Simulation summary

Within DFT-PBEsol, the (10-10) surface of NiAgCu4 (P-3m1) (9.0 Å film) is found to have a mean density of states in a window of roughly ±0.2 eV centred on E_F of 0.543 states/eV per atom, a highest spin moment of any atom of 0.000 μB and a near-E_F spin polarization of -14.94 %.
The (001) facet of TiTa (P4/nmm, tetragonal) (6.4 Å thick layer) was studied in DFT-r2SCAN, where its mean density of states in a window of roughly ±0.2 eV centred on E_F equals 1.066 states/eV per atom.
Within DFT-r2SCAN, the (100) facet of TiCoGe (Pnma, orthorhombic) (6.1 Å thick layer) is found to have a mean density of states in a window of roughly ±0.2 eV centred on E_F of 0.517 states/eV per atom.
Within DFT-r2SCAN, the (001) facet of B20 nickel monosilicide (P2_13, cubic) (6.7 Å thick layer) is found to have a mean density of states in a window of roughly ±0.2 eV centred on E_F of 0.353 states/eV per atom.
Within DFT-r2SCAN, a (010) film of Fe5Ni (about 15 Å thick ({110} on the underlying cubic axes)) (remark: not the ground state; doubtful: the result may owe much to the strain of another method's geometry) is found to have a mean density of states in a window of roughly ±0.2 eV centred on E_F of 0.740 states/eV per atom, a near-E_F spin polarization of -62.92 % and a highest spin moment of any atom of 3.031 μB.
Within r2SCAN+rVV10, the (010) facet of Hf2NbVN4 (Cm, monoclinic) (4.7 Å thick layer) is found to have a mean density of states in a window of roughly ±0.2 eV centred on E_F of 0.505 states/eV per atom.
Within DFT-r2SCAN, the (11-20) facet of Ru2IrCo (P-6m2, hexagonal) (5.3 Å thick layer) is found to have a mean density of states in a window of roughly ±0.2 eV centred on E_F of 1.161 states/eV per atom, a near-E_F spin polarization of 9.06 % and a highest spin moment of any atom of 2.143 μB.
IrCoNi2Al4 (I4mm, tetragonal) was studied in DFT-HSE06, where its mean density of states in a window of roughly ±0.2 eV centred on E_F equals 0.330 states/eV per atom.
Ru2CoAl3 (P4/mmm) was studied in HISS, where its mean density of states in a window of roughly ±0.2 eV centred on E_F equals 0.334 states/eV per atom.
Within DFT-r2SCAN, the (110) surface of Fe2CuAl3 (P4/mmm) (4.1 Å film) is found to have a mean density of states in a window of roughly ±0.2 eV centred on E_F of 0.564 states/eV per atom, a near-E_F spin polarization of -53.56 % and a highest spin moment of any atom of 2.715 μB.
The (100) facet of PtNi2 (C2/m, monoclinic) (11.6 Å thick layer) was studied in N12, where its mean density of states in a window of roughly ±0.2 eV centred on E_F equals 1.636 states/eV per atom, its near-E_F spin polarization equals -64.89 % and its highest spin moment of any atom equals 0.746 μB.
The (100) facet of Pd4AuIn (C2/m, monoclinic) (4.2 Å thick layer) was studied in r2SCAN+SOC, where its mean density of states in a window of roughly ±0.2 eV centred on E_F equals 0.687 states/eV per atom.